Calculated properties

Within r2SCAN+U, CaCrO(PO₄) (space group C2/c, monoclinic) (T/K = 600) is found to have a median free path ℓ of the phonons that carry heat of 2.2 nm, a median group velocity of heat-carrying phonons of 3.4 km/s and a median phonon lifetime (heat-carrying modes) of 0.60 ps. N-type conduction in SnS₂ (space group Fd3̄m, cubic) was studied in r2SCAN with spin–orbit coupling, where its thermopower S with 1e+18 carriers/cm³ at 600 K equals -578 uV/K, its thermopower S with 1e+19 carriers/cm³ at 600 K equals -381 uV/K, its thermopower S with 1e+20 carriers/cm³ at 600 K equals -192 uV/K and its thermopower S with 1e+21 carriers/cm³ at 600 K equals -59 uV/K. W₃Te₂Se₄ (space group P6̄m2, hexagonal) was studied in r2SCAN and r2SCAN+rVV10 (remark: signs depend on the cell's orientation), where its linear electrooptic coefficient r22 (electronic only) equals -0.29 pm/V. N-type conduction in LaYCu₂O₂Se₂ (space group P4mm, tetragonal) was studied in HSE06 with spin–orbit coupling, where its maximum power factor divided by relaxation time at room temperature equals 6.3 ×10¹⁰ W/(m K² s), its maximum power factor divided by relaxation time at 600 K equals 20 ×10¹⁰ W/(m K² s) and its maximum power factor divided by relaxation time at 900 K equals 38 ×10¹⁰ W/(m K² s). UO₂Cl₂ (space group Pnma, orthorhombic) was studied in r²SCAN, where its highest polar longitudinal optical phonon frequency equals 994 1/cm. Within HSE06 with spin–orbit coupling, B2 RhGa (space group Pm3̄m, cubic) is found to have an electrical conductivity per relaxation time σ/τ of the undoped material at room temperature of 600 ×10¹⁸ per Ω m s, an electrical conductivity per relaxation time σ/τ of the undoped material at 600 K of 600 ×10¹⁸ per Ω m s and an electrical conductivity per relaxation time σ/τ of the undoped material at 900 K of 600 ×10¹⁸ per Ω m s. Within r²SCAN, double perovskite Sr₂YOsO₆ (T/K = 300) is found to have a lattice thermal conductivity κL of 3.5 W/(m·K), an isotopically pure lattice thermal conductivity of 3.5 W/(m·K), a lattice thermal conductivity κL for 100 nm grains of 2.5 W/(m·K), a phononic thermal diffusivity of 1.4 mm²/s, a constant-volume heat capacity of 2.44 MJ/(m³ K) and an anharmonic linewidth/frequency (heat-capacity-weighted, %) of 2.4. Within r2SCAN+U and HSE06, CaFe2Ti2(PO4)6 (space group R3) is found to have a maximum longitudinal piezoelectric coefficient e33* of 0.18 C m⁻², a maximum longitudinal piezoelectric strain constant of 1.7 pC/N, a largest shear piezoelectric strain coefficient of 8.4 pC/N, an absolute value of the hydrostatic piezoelectric modulus dh of 3.4 pC/N, a longitudinal piezoelectric g constant maximised over direction of 8.1 mV m/N and a square of the maximum thickness-mode electromechanical coupling factor of 0.2 %. Within r²SCAN, Fe₂TiSi (space group Fm3̄m, cubic) is found to have a pressure coefficient of the highest-frequency mode of 2.7 cm-1/GPa, a mode gamma of the highest-energy phonon of 1.90, a lowest mode gamma of vibrations at 50 cm-1 or higher of 1.62 and a B of 251 GPa. Holes in CuBeGaSe₃ (space group Cm, monoclinic) was studied in r2SCAN with spin–orbit coupling (remark: The undoped crystal's own electrons and holes change the coefficient by 10 μV/K or more up to 10¹⁸ per cm³ at 900 K, and the second set's often at heavier doping and lower temperature too. Those values hang on the gap, and on giving electrons and holes the same relaxation time. r2SCAN usually makes a gap too narrow. HSE06 gives these bands a gap of 1.78 eV), where its thermopower S with 1e+18 carriers/cm³ at 600 K equals 640 uV/K, its thermopower S with 1e+19 carriers/cm³ at 600 K equals 442 uV/K, its thermopower S with 1e+20 carriers/cm³ at 600 K equals 244 uV/K and its thermopower S with 1e+21 carriers/cm³ at 600 K equals 67 uV/K. Within r2SCAN with spin–orbit coupling, n-type conduction in ZnBeTe₂ (space group P4̄m2, tetragonal) is found to have a maximum power factor divided by relaxation time at room temperature of 13 ×10¹⁰ W/(m K² s), a maximum power factor divided by relaxation time at 600 K of 45 ×10¹⁰ W/(m K² s) and a maximum power factor divided by relaxation time at 900 K of 87 ×10¹⁰ W/(m K² s). K₂W₂O₇ (space group P2₁/c, monoclinic) was studied in r²SCAN (remark: without LO-TO splitting), where its highest phonon wavenumber at q = 0 (without LO–TO splitting) equals 918 1/cm. Within r2SCAN with spin–orbit coupling, holes in rhombohedral NdOF is found to have a maximum power factor divided by relaxation time at room temperature of 18 ×10¹⁰ W/(m K² s), a maximum power factor divided by relaxation time at 600 K of 31 ×10¹⁰ W/(m K² s) and a maximum power factor divided by relaxation time at 900 K of 36 ×10¹⁰ W/(m K² s). Holes in AgSO3F (space group P21) was studied in r2SCAN with spin–orbit coupling (remark: The holes are so heavy that they may hop rather than move in bands, which the calculation assumes), where its thermopower S with 1e+18 carriers/cm³ at 900 K equals 788 uV/K, its thermopower S with 1e+19 carriers/cm³ at 900 K equals 590 uV/K, its thermopower S with 1e+20 carriers/cm³ at 900 K equals 391 uV/K and its thermopower S with 1e+21 carriers/cm³ at 900 K equals 189 uV/K. Ba₅CrN₅ (space group C2/m, monoclinic) (T/K = 300) was studied in r2SCAN+rVV10, where its lattice contribution to the thermal conductivity along a within one grain of size 100 nm equals 2.2 W/(m·K), its b-axis κph within one 100 nm crystallite equals 2.1 W/(m·K) and its c-axis κph within one 100 nm crystallite equals 0.90 W/(m·K). Zr3Pt4Sb4 (space group I-42m) (at 600 K) was studied in r²SCAN, where its lattice contribution to the thermal conductivity parallel to a equals 4.0 W/(m·K), its lattice thermal conductivity κl in the b direction equals 4.0 W/(m·K) and its LTC along the c-axis equals 3.7 W/(m·K).